Simulation summary

Ni3PdSb3 in R-3m; r2SCAN+rVV10; largest atomic moment: 0.75 μB; size of the spin polarisation at Fermi level: 16 %
TiCr2Ir3 in P2/c; r2SCAN; largest atomic moment: 2.67 μB; magnetisation: 0.00 T; size of the spin polarisation at Fermi level: 0.00 %; lead of parallel spins over the best other order: -233 meV per magnetic atom
HgZn4Se5 in P21, (10-1) surface; r2SCAN+rVV10; surface energy: 0.44 J/m2
CsSrI3 in Cmcm; HSE06; computed least direct gap: 4.91 eV